Relaxed structures from a DFT study of S on C's site next to interstitial C in C (Fd-3m)

They can include metastable forms and reference structures, such as a clean host or a free molecule. Learned potentials proposed many of the starting structures, and made any amorphous part.

A periodic cell (C256S, charge +1, net moment 1 μB), relaxed in HSE06:
257
Lattice="-7.0907 7.0907 7.0907 7.0907 -7.0907 7.0907 7.0907 7.0907 -7.0907" pbc="T T T"
C 7.088 5.311 -5.31
C 5.316 7.063 -5.298
C 6.204 4.428 -4.424
C 4.432 6.191 -4.418
C 7.964 6.215 -4.431
C 6.198 7.975 -4.432
C 3.549 3.544 -3.539
C 7.09 3.546 -3.54
C 5.318 5.313 -3.536
C 3.55 7.092 -3.542
C 5.316 8.864 -3.549
C 2.67 2.657 -2.654
C 6.204 2.659 -2.655
C 4.434 4.431 -2.653
C 7.973 4.437 -2.659
C 2.668 6.216 -2.654
C 6.202 6.207 -2.657
C 4.433 7.98 -2.659
C 2.665 9.752 -2.663
C 9.744 2.652 -2.643
C 7.089 1.77 -1.771
C 1.79 3.549 -1.761
C 5.32 3.545 -1.773
C 8.862 3.547 -1.772
C 3.549 5.322 -1.77
C 7.089 5.321 -1.772
C 1.789 7.117 -1.772
C 5.317 7.093 -1.772
C 3.551 8.87 -1.774
C 1.779 10.635 -1.775
C 6.203 0.885 -0.887
C 11.491 2.424 -0.852
C 0.927 2.647 -0.861
C 4.435 2.662 -0.889
C 7.975 2.655 -0.885
C 2.667 4.437 -0.882
C 6.205 4.429 -0.891
C 0.912 6.25 -0.886
C 4.434 6.206 -0.887
C 2.667 7.991 -0.888
C 0.888 9.755 -0.888
C 0.902 13.27 -0.884
C 3.552 0.004 -0.003
C 7.084 -0.005 0.003
C 12.414 1.68 0.044
C 1.795 1.77 0.019
C 5.319 1.781 -0.007
C 8.846 1.758 0.009
C 3.549 3.546 0
C 7.092 3.545 -0.004
C 1.773 5.328 -0.005
C 5.319 5.31 -0.009
C 0.005 7.116 0.005
C 3.544 7.094 -0.002
C 7.089 7.089 -0.002
C 1.772 8.872 -0.002
C 0 10.635 0.002
C 1.779 12.4 0.001
C 0.017 14.143 0.016
C 2.656 -0.877 0.88
C 6.199 -0.88 0.889
C 11.522 0.834 0.918
C 0.89 0.881 0.891
C 4.434 0.905 0.874
C 7.967 0.883 0.895
C 9.76 2.648 0.871
C 2.667 2.662 0.891
C 6.206 2.663 0.881
C 0.873 4.437 0.871
C 4.433 4.428 0.882
C 7.985 4.427 0.877
C -0.887 6.244 0.905
C 2.658 6.206 0.886
C 6.205 6.184 0.869
C 0.888 7.99 0.89
C 4.431 7.976 0.882
C -0.886 9.753 0.892
C 2.647 9.759 0.879
C 0.884 11.521 0.888
C -0.885 13.273 0.9
C 5.312 7.054 1.746
C 7.089 -1.77 1.786
C 10.634 -1.784 1.785
C 3.539 -1.746 1.764
C 1.77 0.006 1.774
C 5.315 0.035 1.751
C 8.86 -0.003 1.779
C -0.004 1.771 1.766
C 3.547 1.785 1.771
C 7.09 1.78 1.771
C 10.64 1.761 1.772
C 1.762 3.546 1.763
C 5.319 3.545 1.768
C 8.875 3.541 1.76
C -0.007 5.325 1.768
C 3.539 5.307 1.766
C 7.096 5.307 1.765
C -1.771 7.11 1.783
C 1.768 7.091 1.772
C 0 8.869 1.778
C 3.525 8.866 1.759
C -1.773 10.632 1.781
C 1.763 10.645 1.774
C 4.424 -0.821 2.618
C 6.227 7.894 2.593
C 9.751 -2.661 2.67
C 2.628 -2.623 2.654
C 6.189 -2.642 2.683
C 7.977 -0.879 2.667
C 2.651 0.907 2.654
C 6.204 0.907 2.652
C 9.751 0.885 2.661
C 0.877 2.662 2.652
C 4.431 2.665 2.657
C 7.985 2.661 2.651
C 11.523 2.656 2.652
C -0.889 4.431 2.651
C 2.648 4.426 2.653
C 6.209 4.424 2.653
C -2.653 6.202 2.653
C 0.881 6.202 2.658
C 4.426 6.176 2.651
C 7.989 6.185 2.654
C -0.887 7.986 2.667
C 2.65 7.972 2.664
C -2.658 9.75 2.666
C 0.885 9.753 2.664
C 1.75 -1.745 3.546
C 5.3 -1.662 3.492
C -0.009 0.009 3.546
C 3.531 0.039 3.536
C 7.097 0.031 3.539
C 1.761 1.785 3.541
C 5.317 1.787 3.543
C 8.87 1.78 3.542
C -3.539 3.543 3.538
C -0.009 3.543 3.54
C 3.538 3.544 3.542
C 7.097 3.544 3.54
C -1.772 5.315 3.539
C 1.754 5.3 3.543
C 5.317 5.3 3.542
C 3.51 7.03 3.538
C -3.536 7.081 3.543
C -0.005 7.089 3.545
C 7.109 7.055 3.549
C 3.511 -3.468 3.55
C 7.145 -3.529 3.583
C 8.874 -1.759 3.554
C -1.771 8.866 3.551
C 1.769 8.862 3.551
C 4.342 -2.412 4.362
C 2.61 -0.82 4.427
C 6.213 -0.826 4.418
C 0.867 0.907 4.431
C 4.425 0.911 4.428
C 7.986 0.905 4.429
C -0.894 2.661 4.429
C 2.65 2.665 4.43
C 6.207 2.664 4.429
C -2.653 4.426 4.427
C 0.872 4.422 4.43
C 4.426 4.421 4.431
C 7.985 4.423 4.427
C -4.407 6.18 4.429
C -0.89 6.2 4.43
C 2.627 6.165 4.435
C 6.207 6.174 4.433
C -2.654 7.974 4.431
C 0.878 7.968 4.436
C 8.002 -2.627 4.454
C 4.314 7.817 4.525
C 5.22 -4.273 5.094
C 5.274 -2.961 5.249
C 3.478 -1.661 5.304
C 7.131 -1.691 5.32
C 1.744 0.037 5.316
C 5.315 0.037 5.317
C -0.012 1.782 5.317
C 3.538 1.786 5.318
C 7.094 1.785 5.317
C -1.774 3.544 5.316
C 1.762 3.543 5.319
C 5.317 3.543 5.318
C -3.531 5.307 5.315
C -0.014 5.307 5.318
C 3.534 5.295 5.324
C 7.098 5.3 5.32
C -5.275 7.046 5.319
C -1.771 7.09 5.315
C 1.736 7.052 5.326
C -3.538 8.86 5.319
C 5.32 7.023 5.353
C 3.447 8.742 5.373
C 2.671 -2.652 6.18
C 6.224 -2.501 6.214
C 0.884 -0.881 6.2
C 4.415 -0.83 6.21
C -0.889 0.888 6.204
C 2.647 0.906 6.205
C 6.206 0.907 6.206
C -2.658 2.662 6.204
C 0.877 2.662 6.207
C 4.429 2.663 6.207
C -4.426 4.428 6.202
C -0.894 4.429 6.205
C 2.649 4.42 6.211
C 6.204 4.421 6.208
C -2.655 6.206 6.2
C 0.864 6.182 6.209
C 4.423 6.162 6.232
C 2.591 7.911 6.235
C 6.237 7.915 6.233
C -4.417 7.97 6.206
C 3.581 -3.569 7.047
C 7.065 -3.541 7.058
C 1.78 -1.773 7.084
C 5.322 -1.7 7.117
C 3.537 0.029 7.096
C -1.775 1.774 7.091
C 1.768 1.781 7.093
C 5.318 1.783 7.095
C -3.544 3.549 7.088
C -0.006 3.547 7.095
C 3.542 3.541 7.097
C -1.774 5.328 7.085
C 1.761 5.305 7.099
C 5.317 5.294 7.107
C 3.529 7.053 7.113
C 6.192 -4.441 7.962
C 4.449 -2.66 7.953
C 2.663 -0.884 7.971
C 0.89 0.885 7.974
C 4.431 0.902 7.983
C -0.891 2.662 7.978
C 2.658 2.659 7.982
C 0.879 4.426 7.988
C 4.429 4.42 7.989
C -2.664 4.457 7.965
C 2.649 6.184 7.993
C 3.551 -1.777 8.849
C -1.775 3.583 8.845
C 5.318 -3.548 8.85
C 1.777 -0.004 8.863
C 0.003 1.771 8.86
C 3.548 1.776 8.868
C 1.776 3.543 8.869
C 2.669 -2.666 9.738
C 2.671 0.879 9.748
C -2.742 2.772 9.677
C 0.905 2.655 9.758
C 1.786 -1.787 10.63
C 1.796 1.755 10.641
S -1.811 1.842 10.763
C 0.959 0.818 11.533
C -0.563 2.514 11.587
C 0.154 1.66 12.468

A periodic cell (C256S, charge +2), relaxed in DD-r2SCAN (17.3% exact exchange):
257
Lattice="-7.0916 7.0916 7.0916 7.0916 -7.0916 7.0916 7.0916 7.0916 -7.0916" pbc="T T T"
C 7.088 5.314 -5.313
C 5.318 7.072 -5.305
C 6.203 4.43 -4.427
C 9.717 4.465 -4.436
C 4.433 6.196 -4.423
C 7.964 6.216 -4.432
C 6.199 7.979 -4.434
C 3.552 3.546 -3.541
C 7.087 3.546 -3.542
C 5.318 5.316 -3.54
C 3.551 7.095 -3.544
C 2.674 2.656 -2.656
C 6.204 2.659 -2.656
C 4.435 4.432 -2.655
C 7.969 4.439 -2.659
C 2.67 6.217 -2.657
C 6.201 6.209 -2.659
C 4.433 7.982 -2.661
C 2.665 9.753 -2.663
C 9.734 2.654 -2.646
C 7.087 1.77 -1.771
C 1.796 3.549 -1.763
C 5.32 3.545 -1.773
C 8.855 3.55 -1.771
C 3.551 5.323 -1.771
C 7.086 5.323 -1.773
C 1.785 7.112 -1.775
C 5.317 7.095 -1.773
C 3.549 8.869 -1.775
C 1.778 10.636 -1.775
C 6.203 0.884 -0.885
C 11.49 2.465 -0.861
C 0.933 2.646 -0.863
C 4.436 2.66 -0.887
C 7.972 2.657 -0.884
C 2.67 4.437 -0.882
C 6.204 4.43 -0.891
C 0.905 6.24 -0.885
C 4.434 6.207 -0.888
C 2.664 7.989 -0.888
C 0.887 9.756 -0.888
C 0.902 13.274 -0.884
C 3.553 0.001 0
C 7.086 -0.004 0.004
C 12.421 1.702 0.032
C 1.798 1.769 0.02
C 5.32 1.777 -0.003
C 8.846 1.761 0.008
C 3.551 3.545 0.001
C 7.09 3.546 -0.002
C 1.773 5.325 -0.005
C 5.318 5.31 -0.009
C 0.003 7.113 0.003
C 3.543 7.093 -0.003
C 7.088 7.091 -0.003
C 1.769 8.871 -0.004
C 5.316 8.866 -0.001
C 0 10.636 0.002
C 1.779 12.401 0.002
C 0.016 14.15 0.014
C 2.657 -0.88 0.884
C 6.201 -0.883 0.891
C 11.522 0.847 0.908
C 0.892 0.882 0.891
C 4.434 0.898 0.881
C 7.969 0.884 0.895
C 2.669 2.661 0.892
C 6.205 2.662 0.884
C 9.757 2.651 0.874
C 0.875 4.437 0.872
C 4.433 4.428 0.883
C 7.981 4.429 0.881
C -0.887 6.24 0.902
C 2.657 6.206 0.886
C 6.205 6.185 0.869
C 0.886 7.988 0.889
C 4.431 7.976 0.88
C -0.887 9.755 0.89
C 2.645 9.759 0.878
C 0.883 11.523 0.887
C -0.885 13.278 0.897
C 5.312 7.054 1.744
C 3.538 -1.753 1.769
C 7.093 -1.77 1.785
C 10.637 -1.781 1.782
C 1.771 0.005 1.776
C 5.318 0.023 1.762
C 8.863 -0.001 1.777
C -0.002 1.772 1.767
C 3.548 1.782 1.774
C 7.09 1.779 1.772
C 10.641 1.766 1.771
C 1.764 3.544 1.764
C 5.319 3.545 1.77
C 8.872 3.544 1.763
C -0.007 5.323 1.768
C 3.539 5.307 1.766
C 7.095 5.308 1.767
C -1.773 7.109 1.782
C 1.767 7.09 1.771
C -0.002 8.869 1.777
C 3.521 8.865 1.756
C -1.773 10.635 1.78
C 1.761 10.644 1.773
C 4.421 -0.84 2.636
C 6.24 7.891 2.588
C 6.197 -2.652 2.684
C 9.757 -2.66 2.667
C 7.981 -0.879 2.666
C 2.652 0.903 2.656
C 6.205 0.904 2.655
C 9.752 0.887 2.66
C 0.878 2.662 2.653
C 4.432 2.664 2.658
C 7.984 2.66 2.653
C -0.889 4.432 2.653
C 2.649 4.427 2.653
C 6.208 4.424 2.655
C -2.654 6.204 2.656
C 0.88 6.203 2.658
C 4.426 6.178 2.652
C 7.992 6.185 2.654
C -0.888 7.985 2.665
C 2.647 7.973 2.662
C -2.657 9.752 2.665
C 0.881 9.754 2.663
C 1.747 -1.747 3.547
C 5.319 -1.682 3.516
C -0.01 0.009 3.546
C 3.531 0.033 3.541
C 7.1 0.03 3.539
C -1.775 1.775 3.542
C 1.763 1.783 3.542
C 5.318 1.786 3.544
C 8.871 1.779 3.542
C -3.541 3.544 3.54
C -0.008 3.544 3.541
C 3.539 3.544 3.542
C 7.097 3.544 3.542
C -1.772 5.316 3.541
C 1.755 5.302 3.543
C 5.318 5.301 3.543
C 3.509 7.033 3.537
C -3.535 7.083 3.545
C -0.006 7.089 3.545
C 7.115 7.053 3.55
C 1.763 8.862 3.549
C 3.501 -3.48 3.553
C 7.166 -3.534 3.569
C 8.881 -1.758 3.55
C -1.772 8.866 3.55
C 8.012 -2.63 4.448
C 4.32 -2.436 4.398
C 2.608 -0.822 4.429
C 6.216 -0.829 4.422
C 0.867 0.906 4.431
C 4.426 0.91 4.43
C 7.986 0.904 4.43
C -0.893 2.662 4.43
C 2.651 2.665 4.43
C 6.207 2.664 4.43
C -2.653 4.426 4.429
C 0.873 4.424 4.431
C 4.427 4.423 4.432
C 7.985 4.424 4.429
C -4.406 6.18 4.431
C -0.89 6.201 4.431
C 2.628 6.169 4.436
C 6.209 6.175 4.433
C -2.654 7.975 4.432
C 0.876 7.969 4.436
C 4.317 7.828 4.518
C 5.246 -4.276 5.05
C 5.25 -2.995 5.273
C 3.466 -1.654 5.324
C 7.126 -1.698 5.305
C 1.743 0.036 5.318
C 5.315 0.037 5.32
C -0.011 1.782 5.318
C 3.539 1.787 5.319
C 7.094 1.784 5.317
C -1.774 3.544 5.317
C 1.763 3.544 5.319
C 5.318 3.544 5.318
C -3.532 5.307 5.316
C -0.012 5.309 5.319
C 3.536 5.298 5.324
C 7.099 5.301 5.321
C -5.274 7.046 5.32
C 5.322 7.029 5.35
C -1.771 7.09 5.317
C 1.739 7.059 5.325
C -3.536 8.861 5.321
C 3.45 8.762 5.362
C 2.653 -2.644 6.19
C 6.215 -2.52 6.216
C 0.88 -0.879 6.202
C 4.41 -0.825 6.216
C -0.89 0.889 6.204
C 2.647 0.908 6.206
C 6.207 0.907 6.207
C -2.659 2.661 6.204
C 0.878 2.663 6.207
C 4.43 2.664 6.206
C -4.427 4.429 6.203
C -0.893 4.43 6.205
C 2.65 4.422 6.211
C 6.205 4.423 6.208
C -2.655 6.206 6.202
C 0.867 6.186 6.21
C 4.425 6.168 6.229
C 2.598 7.923 6.233
C 6.239 7.924 6.228
C -4.415 7.969 6.208
C 3.565 -3.547 7.061
C 7.071 -3.549 7.061
C 1.77 -1.768 7.091
C 5.308 -1.699 7.12
C 3.534 0.033 7.1
C 1.769 1.782 7.092
C 5.318 1.784 7.095
C -3.546 3.549 7.089
C -0.005 3.548 7.094
C 3.544 3.543 7.095
C -1.773 5.327 7.088
C 1.764 5.309 7.099
C 5.318 5.298 7.105
C 3.532 7.061 7.109
C 6.195 -4.437 7.965
C 4.443 -2.654 7.964
C 2.66 -0.882 7.975
C 0.893 0.885 7.972
C 4.431 0.903 7.984
C -0.89 2.662 7.976
C 2.662 2.66 7.98
C 0.882 4.427 7.987
C 4.431 4.423 7.988
C -2.664 4.455 7.967
C 2.651 6.189 7.991
C -1.774 3.581 8.846
C 5.318 -3.546 8.854
C 3.547 -1.773 8.857
C 1.777 -0.003 8.865
C 0.009 1.771 8.855
C 3.55 1.778 8.869
C 1.783 3.544 8.865
C 4.433 -4.434 9.745
C 2.667 -2.666 9.743
C 2.674 0.879 9.749
C -2.743 2.767 9.677
C 0.917 2.653 9.751
C 1.786 -1.787 10.634
C 1.803 1.754 10.64
S -1.799 1.826 10.733
C 0.965 0.817 11.532
C -0.542 2.519 11.576
C 0.162 1.661 12.464

A periodic cell (C256S, charge +1, net moment 1 μB), relaxed in DD-r2SCAN (17.3% exact exchange):
257
Lattice="-7.0916 7.0916 7.0916 7.0916 -7.0916 7.0916 7.0916 7.0916 -7.0916" pbc="T T T"
C 7.089 5.312 -5.311
C 5.317 7.064 -5.299
C 6.204 4.428 -4.425
C 4.433 6.192 -4.418
C 7.965 6.216 -4.432
C 6.199 7.976 -4.432
C 3.549 3.545 -3.539
C 7.09 3.546 -3.54
C 5.318 5.313 -3.537
C 3.55 7.093 -3.542
C 5.316 8.865 -3.549
C 2.67 2.657 -2.655
C 6.205 2.659 -2.656
C 4.435 4.432 -2.654
C 7.974 4.438 -2.659
C 2.668 6.217 -2.655
C 6.203 6.207 -2.657
C 4.434 7.981 -2.66
C 2.666 9.754 -2.663
C 9.744 2.653 -2.643
C 7.089 1.77 -1.771
C 1.791 3.55 -1.761
C 5.32 3.545 -1.773
C 8.863 3.547 -1.772
C 3.55 5.323 -1.77
C 7.09 5.322 -1.773
C 1.789 7.117 -1.772
C 5.318 7.094 -1.772
C 3.551 8.871 -1.774
C 1.779 10.636 -1.775
C 6.203 0.886 -0.887
C 11.495 2.423 -0.854
C 0.927 2.647 -0.862
C 4.436 2.662 -0.889
C 7.975 2.656 -0.885
C 2.667 4.438 -0.882
C 6.206 4.43 -0.891
C 0.911 6.25 -0.886
C 4.434 6.207 -0.887
C 2.667 7.992 -0.888
C 0.888 9.756 -0.888
C 0.902 13.272 -0.884
C 3.552 0.004 -0.003
C 7.085 -0.005 0.003
C 12.415 1.68 0.043
C 1.795 1.77 0.019
C 5.32 1.781 -0.007
C 8.847 1.758 0.009
C 3.55 3.547 0
C 7.093 3.546 -0.004
C 1.773 5.328 -0.005
C 5.32 5.31 -0.009
C 0.005 7.117 0.005
C 3.544 7.095 -0.002
C 7.09 7.09 -0.002
C 1.772 8.873 -0.002
C 0 10.636 0.002
C 1.779 12.402 0.001
C 0.016 14.145 0.016
C 2.656 -0.878 0.881
C 6.2 -0.88 0.889
C 11.523 0.835 0.918
C 0.891 0.881 0.891
C 4.435 0.905 0.874
C 7.968 0.883 0.895
C 9.762 2.648 0.871
C 2.667 2.662 0.891
C 6.207 2.663 0.882
C 0.873 4.437 0.871
C 4.433 4.428 0.882
C 7.986 4.428 0.878
C -0.887 6.244 0.905
C 2.658 6.206 0.886
C 6.205 6.185 0.869
C 0.888 7.991 0.89
C 4.432 7.977 0.882
C -0.886 9.754 0.892
C 2.648 9.76 0.88
C 0.884 11.523 0.888
C -0.885 13.274 0.901
C 5.313 7.055 1.746
C 7.09 -1.77 1.786
C 10.635 -1.785 1.785
C 3.539 -1.746 1.764
C 1.77 0.006 1.775
C 5.316 0.035 1.751
C 8.861 -0.003 1.779
C -0.004 1.771 1.766
C 3.547 1.785 1.771
C 7.09 1.78 1.771
C 10.642 1.761 1.772
C 1.763 3.546 1.763
C 5.32 3.546 1.769
C 8.876 3.542 1.76
C -0.007 5.326 1.768
C 3.54 5.308 1.766
C 7.097 5.308 1.766
C -1.771 7.111 1.783
C 1.769 7.092 1.772
C 0 8.871 1.779
C 3.526 8.868 1.76
C -1.773 10.634 1.782
C 1.763 10.647 1.774
C 4.425 -0.821 2.618
C 6.227 7.896 2.595
C 9.753 -2.662 2.67
C 2.628 -2.623 2.655
C 6.189 -2.642 2.683
C 7.978 -0.879 2.668
C 2.652 0.907 2.654
C 6.205 0.908 2.652
C 9.752 0.885 2.661
C 0.877 2.663 2.652
C 4.432 2.666 2.657
C 7.986 2.661 2.652
C 11.525 2.656 2.652
C -0.889 4.431 2.651
C 2.648 4.427 2.653
C 6.209 4.424 2.654
C -2.653 6.203 2.653
C 0.881 6.203 2.659
C 4.427 6.177 2.652
C 7.99 6.186 2.655
C -0.888 7.987 2.667
C 2.651 7.973 2.664
C -2.658 9.751 2.666
C 0.884 9.755 2.664
C 1.75 -1.745 3.546
C 5.3 -1.662 3.493
C -0.009 0.009 3.546
C 3.531 0.039 3.536
C 7.098 0.031 3.54
C 1.761 1.785 3.541
C 5.318 1.787 3.543
C 8.871 1.78 3.543
C -3.54 3.543 3.539
C -0.009 3.544 3.54
C 3.538 3.545 3.542
C 7.098 3.544 3.541
C -1.772 5.315 3.54
C 1.755 5.301 3.543
C 5.318 5.301 3.542
C 3.511 7.031 3.539
C -3.536 7.082 3.543
C -0.005 7.09 3.546
C 7.11 7.056 3.549
C 3.51 -3.468 3.55
C 7.147 -3.531 3.584
C 8.875 -1.76 3.554
C -1.771 8.867 3.551
C 1.769 8.863 3.551
C 4.345 -2.412 4.364
C 2.611 -0.82 4.428
C 6.214 -0.825 4.418
C 0.867 0.906 4.432
C 4.426 0.912 4.429
C 7.987 0.905 4.43
C -0.894 2.661 4.43
C 2.65 2.665 4.431
C 6.208 2.665 4.43
C -2.653 4.426 4.428
C 0.872 4.423 4.431
C 4.427 4.422 4.432
C 7.986 4.424 4.428
C -4.407 6.18 4.43
C -0.89 6.201 4.43
C 2.627 6.166 4.436
C 6.208 6.174 4.433
C -2.654 7.975 4.431
C 0.878 7.969 4.437
C 8.003 -2.628 4.455
C 4.315 7.82 4.524
C 5.222 -4.273 5.095
C 5.274 -2.963 5.248
C 3.479 -1.661 5.304
C 7.131 -1.691 5.321
C 1.745 0.036 5.316
C 5.316 0.038 5.318
C -0.012 1.782 5.318
C 3.538 1.787 5.318
C 7.095 1.785 5.317
C -1.774 3.544 5.317
C 1.762 3.543 5.32
C 5.318 3.543 5.319
C -3.532 5.307 5.315
C -0.013 5.307 5.319
C 3.535 5.296 5.325
C 7.099 5.301 5.321
C -5.276 7.047 5.319
C -1.772 7.091 5.316
C 1.736 7.053 5.327
C -3.538 8.862 5.32
C 5.321 7.024 5.353
C 3.448 8.742 5.375
C 2.671 -2.652 6.181
C 6.223 -2.501 6.212
C 0.884 -0.881 6.201
C 4.415 -0.829 6.211
C -0.889 0.888 6.205
C 2.648 0.907 6.206
C 6.207 0.908 6.207
C -2.658 2.662 6.204
C 0.877 2.662 6.208
C 4.429 2.664 6.207
C -4.426 4.429 6.203
C -0.894 4.43 6.205
C 2.649 4.42 6.212
C 6.205 4.422 6.209
C -2.655 6.207 6.201
C 0.864 6.183 6.21
C 4.424 6.163 6.232
C 2.591 7.912 6.235
C 6.238 7.915 6.235
C -4.418 7.971 6.206
C 3.581 -3.569 7.048
C 7.065 -3.542 7.058
C 1.78 -1.773 7.085
C 5.323 -1.7 7.118
C 3.538 0.029 7.097
C -1.775 1.774 7.092
C 1.768 1.781 7.093
C 5.318 1.784 7.095
C -3.545 3.55 7.089
C -0.006 3.547 7.095
C 3.542 3.542 7.097
C -1.774 5.328 7.086
C 1.762 5.306 7.1
C 5.317 5.295 7.108
C 3.529 7.053 7.114
C 6.192 -4.442 7.963
C 4.45 -2.661 7.954
C 2.663 -0.884 7.972
C 0.89 0.885 7.975
C 4.431 0.902 7.984
C -0.892 2.662 7.979
C 2.658 2.66 7.983
C 0.879 4.427 7.989
C 4.43 4.42 7.99
C -2.664 4.458 7.966
C 2.649 6.185 7.993
C -1.775 3.583 8.847
C 5.319 -3.549 8.851
C 3.552 -1.778 8.85
C 1.777 -0.004 8.864
C 0.003 1.771 8.861
C 3.549 1.777 8.869
C 1.777 3.543 8.87
C 2.669 -2.666 9.74
C 2.671 0.879 9.749
C -2.741 2.772 9.68
C 0.906 2.655 9.759
C 1.786 -1.787 10.632
C 1.797 1.755 10.642
S -1.811 1.844 10.767
C 0.96 0.818 11.535
C -0.564 2.513 11.588
C 0.154 1.661 12.468
